First-principles data

Crystal  System  Functional  Remark  Result
amorphous InGaZnO4 (cooled at 270 K/ps)  O atom (bonded to 3 In and 1 Ga; 2.91 Å from the defect) at an O vacancy holding one H (charge -1; as H on metal; the missing O was bonded to 2 In and 1 Ga; nearest metals Zn at 1.7 Å, In at 2.0 Å, In at 2.5 Å, Zn at 3.0 Å and Ga at 3.5 Å)  r²SCAN  such values missed their lab check; a learned potential made the glass; it may ionize in a larger cell; metals trap two of the electrons, and in HSE06 such forms are almost never as stable as charge +1  ¹⁷O quadrupolar coupling constant C_Q 2.07 MHz; EFG asymmetry parameter η 0.39
amorphous InGaZnO_x (In/Ga/Zn molar ratio 1/1/4)  O atom (bonded to 4 Zn at 1.94 to 2.05 Å), no defects, quench #4  LAK on r2SCAN geometries  such values missed their lab check; a learned potential made the glass  ¹⁷O quadrupolar coupling constant C_Q 3.65 MHz
amorphous InGaZnO_x (In/Ga/Zn molar ratio 2/1/1)  O atom (bonded to 2 In and 2 Zn; to 1 In and 3 Zn without the defect; 3.58 Å from the defect) at interstitial H (charge -1; as a hydroxyl; nearest metals Ga at 2.4 Å, In at 2.7 Å, In at 2.9 Å, Zn at 2.9 Å and In at 3.1 Å)  HSE06 on r2SCAN geometries  such values missed their lab check; a learned potential made the glass; the structure isn't a minimum in HSE06; it may ionize in a larger cell; metals trap two of the electrons, and in HSE06 such forms are almost never as stable as charge +1; includes a lasting rearrangement of the glass  ¹⁷O quadrupolar coupling constant C_Q 4.11 MHz
amorphous InGaZnO_x (In/Ga/Zn molar ratio 2/1/2)  O atom (bonded to 1 Ga and 3 Zn; 2.88 Å from the defect) at an O vacancy holding one H (charge -1; as H on metal; the missing O was bonded to 1 In, 1 Ga and 2 Zn; nearest metals Ga at 1.5 Å, In at 1.9 Å, Zn at 2.2 Å, In at 3.0 Å and In at 3.6 Å)  LAK on r2SCAN geometries  such values missed their lab check; a learned potential made the glass; metals trap two of the electrons, and in HSE06 such forms are almost never as stable as charge +1  ¹⁷O quadrupolar coupling constant C_Q -2.61 MHz
amorphous InGaZnO_x (In/Ga/Zn molar ratio 4/1/1)  O atom (bonded to 3 In; 3.10 Å from the defect) at an O vacancy (charge 0; the missing O was bonded to 3 In; nearest metals In at 1.5 Å, In at 1.9 Å, In at 2.9 Å, In at 3.5 Å and In at 3.7 Å)  LAK on r2SCAN geometries  such values missed their lab check; a learned potential made the glass; the structure isn't a minimum in HSE06  ¹⁷O quadrupolar coupling constant C_Q 4.56 MHz
amorphous Ga-Zn oxide (Ga:Zn = 1:1)  O atom (bonded to 3 Ga at 1.84 to 1.96 Å), defect-free, quenched sample 2  HSE06 on r2SCAN geometries  such values missed their lab check; a learned potential made the glass  ¹⁷O quadrupolar coupling constant C_Q 4.00 MHz
amorphous InGaZnO_x (In/Ga/Zn molar ratio 2/2/1)  O atom (bonded to 2 In and 1 Ga; 3.35 Å from the defect) at interstitial H (charge +1; as a hydroxyl; nearest metals Ga at 2.3 Å, Ga at 2.4 Å, Ga at 2.6 Å, Zn at 2.7 Å and In at 2.7 Å)  LAK on r2SCAN geometries  such values missed their lab check; a learned potential made the glass  ¹⁷O quadrupolar coupling constant C_Q 4.31 MHz
amorphous In-Ga-Zn oxide (In:Ga:Zn = 4:2:3)  O atom (bonded to 1 In, 1 Ga and 1 Zn; 2.68 Å from the defect) at interstitial H (charge -1; as H on metal; nearest metals Zn at 1.6 Å, In at 2.1 Å, In at 2.9 Å, In at 3.0 Å and In at 3.1 Å)  HSE06 on r2SCAN geometries  such values missed their lab check; a learned potential made the glass; usually not the lowest form at this charge  ¹⁷O quadrupolar coupling constant C_Q 4.85 MHz